## Y3CoIn3Ge2 (No. 189)
r²SCAN results
volume dependence of the magnetic moment, ∂ln m/∂ln V: 3.48
incompressibility K: 80.7 GPa

## Sc2ZrN2 (No. 166)
r²SCAN results
volume dependence of the magnetic moment, ∂ln m/∂ln V: 0.18
incompressibility K: 137 GPa

## Sc4Mg3Ag (No. 123)
r²SCAN results
volume dependence of the magnetic moment, ∂ln m/∂ln V: 2.22
incompressibility K: 57.4 GPa

## Cu3ZnCr8Se16 (No. 160)
r²SCAN results
volume dependence of the magnetic moment, ∂ln m/∂ln V: 0.56
incompressibility K: 79.5 GPa

## NiV2S4 (No. 12)
r²SCAN results
volume dependence of the magnetic moment, ∂ln m/∂ln V: 0.82
incompressibility K: 80.9 GPa

## VCr2Ru (No. 216)
r²SCAN results
volume dependence of the magnetic moment, ∂ln m/∂ln V: 2.12
incompressibility K: 163 GPa

## SrLa5Mg6 (No. 71)
r²SCAN results
volume dependence of the magnetic moment, ∂ln m/∂ln V: 14.3
incompressibility K: 30.9 GPa

## W2FePt (No. 123)
r²SCAN results
volume dependence of the magnetic moment, ∂ln m/∂ln V: 1.52
incompressibility K: 271 GPa

## FeNiAl2 (No. 123)
r²SCAN results
volume dependence of the magnetic moment, ∂ln m/∂ln V: 3.34
incompressibility K: 140 GPa

## Y6CoIr (No. 26)
r²SCAN results
volume dependence of the magnetic moment, ∂ln m/∂ln V: 3.91
incompressibility K: 53.6 GPa

## La4RuSn3 (Pmm2)
r²SCAN results
volume dependence of the magnetic moment, ∂ln m/∂ln V: -0.08
incompressibility K: 56.3 GPa

## Zr2WMn3 (R-3m)
r²SCAN results
volume dependence of the magnetic moment, ∂ln m/∂ln V: 2.46
incompressibility K: 136 GPa